{"formula": "Ag4 Al5 Ni1", "sg": "P3m1, #156", "xc": "DFT (r2SCAN)", "electronic density of states near the Fermi level (within about 0.2 eV) [states/eV per atom]": 0.341}